{"formula": "alpha-quartz silicon(IV) oxide", "case": "Ga substituting for Si adjacent to a H interstitial, charge +1, spin 1/2, about C1 symmetry, nucleus: O with 1 Si at 1.70 Å and 1 Ga at 1.91 Å, with the most spin", "xc": "DFT-HSE06", "remark": "HSE06, which gave the structure, may spread the hole too far", "principal ¹⁷O hyperfine value (smallest in size) [MHz]": 70.7, "principal ¹⁷O hyperfine value (middle in size) [MHz]": 72.1, "principal ¹⁷O hyperfine value (largest in size) [MHz]": -293, "core-polarization part of the isotropic ¹⁷O hyperfine coupling [MHz]": 102}